First-principles data

rev-vdW-DF2 run on HfPt11S24 (R-3, no. 148) finished: volume = 19.0 Å³ per atom
r2SCAN run on Ga2Ni6Y3 (Im-3m, no. 229) finished: formation enthalpy = -0.52 eV per atom
r2SCAN run on MgHg2Cd2Te5 (I-4m2) finished: r2SCAN electronic dielectric constant = 8.81
LDA run on (10-13)-oriented Ir3Si2 surface (P-3m1, no. 164) finished: surface formation energy = 2.60 J/m2
r2SCAN run on (112)-oriented AlGaMg surface (Pnma, no. 62) finished: work function φ = 4.08 eV
r2SCAN run on Mn2B3 (Cmcm), (010) surface, no spin finished: surface formation energy = 2.43 J/m2
DD-r²SCANH with spin-orbit coupling run on InCuGeS4 (I-4, no. 82) finished: DD-r2SCANH minimum direct gap minus fundamental gap = 0.00 eV
r2SCAN run on (11-21)-oriented Sr3Ga3Ge2TaO14 surface (P321, no. 150) finished: surface formation energy = 1.08 J/m2
r2SCAN run on (10-11)-oriented Chevrel-phase Mo6NaSe8 surface finished: surface formation energy = 0.33 J/m2
r2SCAN run on (001)-oriented MoCu2O4 surface (Fddd, no. 70) finished: surface formation energy = 0.21 J/m2
r²SCAN+rVV10 run on Cd3BeTe4 (P-43m), neutral Cd vacancy, Cd-rich finished: formation energy E_f = 2.73 eV
r2SCAN run on (312)-oriented W7Nb surface (P4/mmm, no. 123) finished: surface formation energy = 3.63 J/m2
r2SCAN run on Ba11In6O3 (I4/mcm), (001) surface finished: molecular N2 adsorption energy (DFT, r2SCAN) = -0.63 eV
r2SCAN run on Sn2Zn2SbP3 (C2, no. 5) finished: bulk modulus B_0 = 65 GPa
the study of adsorption in HSE06 (starting from r²SCAN+rVV10's structures) run on (010)-oriented Ag2SbSe3 surface (Pnma, no. 62) finished: E_ad of H using HSE06 = -0.34 eV
r²SCAN+rVV10 run on Al8Cu4Ce (I4/mmm, no. 139) finished: magnetization M = 0.00 μB per atom
r2SCAN run on FeTb16P15 (Im-3m, no. 229) finished: mass per unit volume = 6.85 g/cm3, decomposition energy (negative if stable) = 62 meV/atom, total density of states (TDOS) at E_F = 0.21 per eV per atom
r2SCAN run on zeta-phase Ta4C3 finished: magnetization M = 0.00 μB per atom
r²SCAN+rVV10 run on KTl3Se2 (C2/m) finished: mass per unit volume = 7.03 g/cm3, decomposition energy (negative if stable) = 22 meV/atom, cohesive energy per atom = 2.86 eV per atom
r²SCAN, harmonic run on rock-salt ZrN (Fm-3m, no. 225) finished: r2SCAN frequency of the lowest optical mode at Γ (negative values denote imaginary frequencies) = 487 cm-1, r2SCAN maximum zone-center phonon frequency without the nonanalytic correction = 487 cm-1, lowest phonon frequency at cell-doubling wave vectors from r2SCAN (negative values denote imaginary modes) = 157 cm-1, softest unstable phonon frequency calculated with the r2SCAN functional (negative, or 0 if there is none) = 0 cm-1, highest lattice vibrational frequency from the r2SCAN meta-GGA = 508 cm-1, avg. phonon freq. (DFT, r2SCAN) = 328 cm-1
r2SCAN run on AgCu4Tm (F-43m, no. 216) finished: volume = 14.5 Å³ per atom
HSE06 with spin-orbit coupling run on TaNb3Se2 (C2/m) finished: spin–orbit lowering of the HSE06 gap E_g = 0.00 eV
r²SCAN+rVV10 run on Zn8Te7Se (P-42m, no. 111) finished: theoretical band gap E_g = 1.73 eV
r2SCAN run on RhTcHf2 (P4/mmm, no. 123) finished: surface energy for the energetically favored orientation and termination = 2.09 J/m2, work function ϕ of the energetically favoured termination of the easiest-to-form crystal face = 3.72 eV
r2SCAN run on Hf5Te (C2/m, no. 12), no spin finished: mass per unit volume = 12.74 g/cm3, cohesive energy per atom = 5.84 eV per atom, total density of states (TDOS) at E_F = 0.637 per eV per atom
r²SCAN+U run on V2HfO6 (Pbcn, no. 60) (remark: the magnetic order is undecided) finished: largest site-resolved magnetic moment = 0.80 Bohr magnetons, spontaneous magnetization = 0.26 T, E(lowest non-FM order) − E(FM) = 1 meV per magnetic atom
r²SCAN+rVV10 run on TiGe (Cmcm, no. 63) finished: volume = 15.8 Å³ per atom
r2SCAN run on Bi5Pd6Ca3 (Immm, no. 71) finished: magnetization M = 0.00 μB per atom
r2SCAN run on K2Pd3S4 (Fddd) finished: bulk modulus B_0 = 28 GPa
r²SCAN+rVV10, with faces that a learned potential relaxed and DFT didn't run on BaNi2In9 (P6/mmm), face: (0 0 1) finished: E_f (5 nm NP, from slabs relaxed by MLIP, not DFT) = -0.147 eV per atom
r²SCAN+rVV10 run on Bi3SrBa (Pnna, no. 52) finished: mass per unit volume = 7.70 g/cm3, decomposition energy (negative if stable) = 7 meV/atom, cohesive energy per atom = 3.26 eV per atom, total density of states (TDOS) at E_F = 0.27 per eV per atom
HSE06 run on ThCaN2 (R-3m, no. 166) finished: theoretical band gap E_g = 2.24 eV